ScTiBe2Ge2 (P-3m1) by r2SCAN → formation energy -0.55 eV atom⁻¹
CdAlSiAs$_3$ (P3$_1$) by r2SCAN → total magnetic moment per atom 0.00 μB/atom
NaMg$_5$CdInO$_8$ (Immm) by r2SCANh → formation energy -2.40 eV atom⁻¹
NaCuO2 (Amm2), (104) surface by r2SCAN+U (remark: may be polar) → surface energy 0.51 J m⁻²
ordered W$_{0.5}$Mo$_{0.5}$Se$_2$ (P$\bar{6}$m2), carriers: electrons by PBEsol, with the gap widened to HSE06's → electronic part of the relative permittivity after widening the bandgap to that of HSE06 11.5, static permittivity ε$_s$ (HSE06-corrected band gap) 11.8
Li$_2$In$_3$Sn$_3$ (R$\bar{3}$m) by r2SCAN → formation energy -0.19 eV atom⁻¹
La$_4$HfTiNb$_2$O$_6$N$_6$ (P1) by r2SCAN → total magnetic moment per atom 0.00 μB/atom
Li$_8$Cu$_3$AlSi$_4$ (P$\bar{4}$3m) by r2SCAN, for the best-conducting or the mean polarisation → lowest plasmon excitation energy (polarization-averaged or polarized along the best-conducting direction) 1.67 eV
BaAgCuSiTe$_4$ (I$\bar{4}$) by r2SCAN → compression modulus 38 GPa
Ca$_6$N$_2$Te$_3$ (R$\bar{3}$c) by Boltzmann equation in r2SCAN+rVV10 → proportion of κ$_L$ due to wave-like phonon tunnelling at 300 K (Boltzmann equation, r2SCAN) 10.02 %, κ$_L$ anisotropy (max/min) at 300 K from the r²SCAN phonon BTE 1.53, lowest directional κ$_L$ at 300 K (r2SCAN, phonon BTE) 2.21 W m⁻¹ K⁻¹, mean ratio of phonon line width to phonon frequency at 300 K (DFT-BTE, r2SCAN) 2.76 %, mean phonon thermal conductivity κ$_{ph}$ at 300 K calculated using r2SCAN with van der Waals corrections 2.6 W m⁻¹ K⁻¹
rutile-type tantalum dioxide by r2SCAN → minimum plasma energy over polarizations 2.97 eV, plasma frequency anisotropy ω$_p$,mid/ω$_p$,max along the principal axes 0.40, solar absorptance of a flat surface 53 %, T$_{vis}$ (daylight, 20 nm thick film) 77 %
BiHfTaMoS$_6$ (P6$_3$/m) by PBEsol → volume 20.2 Å^3/atom
Ge$_2$As$_2$S$_7$ (Pc) by r2SCAN → total magnetic moment per atom 0.00 μB/atom
CsRbZrTe$_3$ (P2$_1$/c) by r2SCAN → density 4.71 g/cm³, formation energy with respect to competing phases -4 meV atom⁻¹, cohesive energy 3.58 eV atom⁻¹
Mg2ZnN2 (I4/mmm), temperature: 300, grain: 20 by r2SCAN → κ$_L$ along c at 300 K (r2SCAN-BTE) 45.04 W m⁻¹ K⁻¹
CuAuInSb (P3m1) by r2SCAN → compression modulus 90 GPa
B$_2$O$_3$NH$_3$ (R3) by r2SCAN → density 1.92 g/cm³, formation energy with respect to competing phases 43 meV atom⁻¹, cohesive energy 5.20 eV atom⁻¹
spinel Li$_2$NiGe$_3$O$_8$ by r2SCAN+U → formation energy -1.99 eV atom⁻¹
Ca$_2$TiNbO$_6$ (P2$_1$/c) by r2SCAN+rVV10 → compression modulus 188 GPa
BeSi3As2 (I-4m2), (001) surface by r2SCAN → ionization energy 4.92 eV
FeB-type zirconium monosilicide, spin-orbit: if heavy by r2SCAN → 300 K resistivity of 8-nm-wide square nanowires from r2SCAN, corrected for spin-orbit interaction where applicable 54.4 μΩ cm
Co2Be9Al (P-4m2) by r2SCAN → total magnetic moment per atom 0.00 μB/atom
(011)-oriented YB$_2$C$_2$ surface (Pbam) by r2SCAN → work function φ 3.47 eV
PdGeTe (P2$_1$3) by r2SCAN+rVV10 → density 8.15 g/cm³, formation energy with respect to competing phases 40 meV atom⁻¹, cohesive energy 3.98 eV atom⁻¹, D(E$_F$) 0.22 per eV per atom
TeSe (C2/m) by r2SCAN+rVV10 → plasma frequency anisotropy ω$_p$,mid/ω$_p$,max along the principal axes 0.76, solar absorptance of a flat surface 15 %, T$_{vis}$ (daylight, 10 nm thick film) 17 %, LSPR quality factor −ε′/ε″ (λ = 633 nm) 1.97, R(633 nm) 87 %, polarization contrast in reflectance at 633 nm 8 points
Cs4Mg3Cl10 (I4/mmm), temperature: 300 by Boltzmann equation in PET-MAD, on a structure that the potential relaxed and DFT didn't → κ$_C$/(κ$_P$ + κ$_C$) at 300 K (phonon BTE, ML potential) 23.25 %, fraction of the scattering of heat-carrying phonons arising from four-phonon (4ph) processes at 300 K in a Boltzmann transport calculation with a machine learning interatomic potential (MLIP) 10.8 %, Λ$_{50}$ at 300 K (phonon BTE, MLIP) 5.0 nm, a-axis lattice thermal conductivity at 300 K (BTE, machine-learned potential) 1.32 W m⁻¹ K⁻¹, MLIP-BTE κ$_l$ ∥ b at 300 K 1.32 W m⁻¹ K⁻¹, κ$_L$ along c at 300 K (MLIP-BTE) 0.65 W m⁻¹ K⁻¹
WOsGe (F$\bar{4}$3m) by HSE06 → volume 17.0 Å^3/atom
TaCoSi (F-43m) by DD-r2SCANH with spin-orbit coupling → DD-r²SCANH E$_g$(min. direct) − E$_g$(fundamental) 0.43 eV
(110)-oriented LiBa$_4$Ir$_3$N$_6$ surface (Im$\bar{3}$m) by r2SCAN (remark: may be polar) → surface energy 0.73 J m⁻²
(10$\bar{1}$2)-oriented CaBeSi surface (P6$_3$/mmc) by r2SCAN → surface energy 1.18 J m⁻²
TaNb$_5$InSb (Cmmm) by r2SCAN → formation energy -0.18 eV atom⁻¹
Hg2W3MoSe8 (P-3m1), temperature: 600, bands: hse06, carriers: electrons, doping: 19 by strained cells' stresses (r2SCAN+rVV10) → longitudinal elastic constant c$_l$ (input to AMSET) 80 GPa